gallium(III) nitride, boron at the gallium position, uncharged / DFT-r2SCAN / displacement of B from the lattice site: 0.00 Å